DFT results

Calculations on Li2Ta2O3Te3 in R3, #146 with GGA-PBEsol yield a density of states N(E) averaged over approximately E_F ± 0.2 eV of 0.443 states/eV per atom.
Calculations on a freestanding sheet of CuO (copper(II) oxide) with GGA-PBEsol yield a density of states N(E) averaged over approximately E_F ± 0.2 eV of 0.437 states/eV per atom.
Calculations on fcc ruthenium metal with GGA-PBE yield a density of states N(E) averaged over approximately E_F ± 0.2 eV of 1.113 states/eV per atom, a mean Fermi speed of 6.677 10⁵ m/s, a modulus of rigidity (Hill average) of 188.4 GPa, a Young's modulus (Voigt–Reuss–Hill average) of 469.4 GPa, a single-crystal elastic constant C11 of 470.3 GPa and a single-crystal elastic constant C12 of 226.0 GPa. In the lab, Ru (P63/mmc) shows a shear modulus of 172.6 GPa. In the lab, Ru (hcp, P63/mmc) shows a Young's modulus of 414 GPa (293 K, static).
With DFT-LDA, we obtain for ordered In0.25Ga0.75Te in P3m1, #156 a density of states N(E) averaged over approximately E_F ± 0.2 eV of 0.026 states/eV per atom.
With r2SCAN meta-GGA, we obtain for Pt2Si (diplatinum silicide) in P-62m, #189 (+3% [1-100] uniaxial strain) a density of states N(E) averaged over approximately E_F ± 0.2 eV of 0.182 states/eV per atom.
Calculations on MnFePt6 in P4/mmm with GGA-PBEsol yield a density of states N(E) averaged over approximately E_F ± 0.2 eV of 0.803 states/eV per atom, a spin polarisation near the Fermi level of 1.77 % and a largest local spin magnetic moment μ_spin of 3.753 Bohr magnetons.
Calculations on Co3NiGeSi3 in R3, #146 ((0001) in-plane biaxial strain of -1%) with GGA-PBE yield a density of states N(E) averaged over approximately E_F ± 0.2 eV of 0.399 states/eV per atom.
With GGA-PBEsol, we obtain for a freestanding sheet of ordered TiSnTe0.5S1.5Se2 a density of states N(E) averaged over approximately E_F ± 0.2 eV of 0.225 states/eV per atom.